SCAN+rVV10 run on monoclinic Mg2Zn3CdSe4Te2 [Cm, no. 8] (remark: doubtful: it includes the strain energy of another functional's geometry) finished: excess enthalpy over a mechanical mixture of P3m1 MgZn2Se2Te and P3m1 MgCd2Se2Te = 2.618 meV/atom